DFT results

CoPtMn (Imm2)
functional: PBEsol+DMFT
calculated band gap: 0.0 eV

cubic W5Ti3 (Im-3m)
functional: HISS
density of states within about 0.2 eV of the Fermi level: 0.952 states/eV per atom